C-face 3C-SiC(111) terminated with ⅔ ML CN and ⅓ ML SiH3 by DFT (PBEsol) (remark: counted from the hydrogen-terminated face) → induced surface stress -5.10 N/m
Rb4CdO3 (space group R3c) by r2SCAN meta-GGA → average volume per atom 25.8 A^3/atom
UPtAl (space group P-62m, #189) by r2SCAN meta-GGA → ΔE_f -0.88 eV/atom
Ta4N5 (space group I4/m, #87), compare: mixture by RPBE against the same mixture → RPBE formation energy with respect to the mixture of competing phases 42 meV/atom
Mo3B2S9 (space group P-62m, #189) by r2SCAN+rVV10 → computed energy gap 1.27 eV
AcPt2Si2 (space group C2/m, #12) by r2SCAN meta-GGA → average volume per atom 19.5 A^3/atom
Rh deposited on Rh(100) at 750 K at a rate of 10 ML/s by VASP (PBE) → intralayer diffusion barrier 0.800 eV, step-edge descent barrier 1.03 eV, log₁₀ of the island density N in cm⁻² 12.31, exposed seed area fraction after 1 ML of deposition 21.2 %, share of atoms swapped into the seed layer 0.0 %
LaIrIn (space group Pnma, #62) by r2SCAN meta-GGA → ΔE_f -0.78 eV/atom